Calculated properties

compound	symmetry	functional	electronic density of states near the Fermi level (within about 0.2 eV) [states/eV per atom]
Ni3Cu5	Cmmm	r2SCAN meta-GGA	0.818